Simulation summary

barium scandium oxide Ba<sub>4</sub>Sc<sub>3</sub>O<sub>10</sub> in No. 139, substitutional La on the Ba site (La<sub>Ba</sub>) (12-fold site), 1 out of 8; DFT-PBEsol; average DOS within approximately ±0.4 eV of the Fermi level: 0.889 states/eV per atom
titanium gallium carbide Ti<sub>3</sub>GaC in No. 65, neutral Ti-site vacancy (V<sub>Ti</sub>) (site 3 of 3), 30 atoms per supercell; DFT (r2SCAN); average DOS within approximately ±0.4 eV of the Fermi level: 0.649 states/eV per atom
Hf-Rh-Cu-Al compound Hf<sub>3</sub>RhCu<sub>2</sub>Al<sub>3</sub> in No. 157, neutral Rh antisite on the Al site (Rh<sub>Al</sub>), 54 atoms per supercell; DFT-PBEsol; average DOS within approximately ±0.4 eV of the Fermi level: 0.677 states/eV per atom
PbTaSeS in No. 12; SG4; average DOS within approximately ±0.4 eV of the Fermi level: 0.375 states/eV per atom
BaRh2Zn2 in I4/mmm, Cs substituting for Ba, 1 in 5; DFT (r2SCAN); average DOS within approximately ±0.4 eV of the Fermi level: 0.516 states/eV per atom
NbW3S3Se5 in Pm; rev-vdW-DF2; average DOS within approximately ±0.4 eV of the Fermi level: 0.278 states/eV per atom
zirconium titanium chromium nitride Zr<sub>2</sub>Ti<sub>3</sub>CrN<sub>6</sub> in No. 12, neutral Cr antisite on the Zr site (Cr<sub>Zr</sub>), 24 atoms per supercell; DFT (r2SCAN); average DOS within approximately ±0.4 eV of the Fermi level: 0.402 states/eV per atom; spin polarization around the Fermi energy: -5.31 %; total magnetic moment per cell: 5.753 Bohr magnetons; largest on-site spin moment: 2.495 Bohr magnetons
IrInO4 in I41md; vdW-DF-cx; average DOS within approximately ±0.4 eV of the Fermi level: 0.546 states/eV per atom
Al<sub>2</sub>CuNiIr<sub>2</sub>Zr<sub>2</sub> in No. 115, substitutional Hf on the Zr site (Hf<sub>Zr</sub>), 25% Hf substitution; revTPSS; average DOS within approximately ±0.4 eV of the Fermi level: 0.626 states/eV per atom
Ti5Al2CN2 in R-3m; hybrid DFT (HSE06); average DOS within approximately ±0.4 eV of the Fermi level: 0.342 states/eV per atom
scandium palladium antimonide ScPd<sub>6</sub>Sb in No. 123; rMS-RPBEl; average DOS within approximately ±0.4 eV of the Fermi level: 0.430 states/eV per atom
NiLi<sub>2</sub>O<sub>6</sub>I in No. 146, substitutional Pt on the Ni site (Pt<sub>Ni</sub>), 1 out of 4; DFT (LDA); average DOS within approximately ±0.4 eV of the Fermi level: 0.387 states/eV per atom; spin polarization around the Fermi energy: 8.14 %; total magnetic moment per cell: 4.675 Bohr magnetons; largest on-site spin moment: 1.084 Bohr magnetons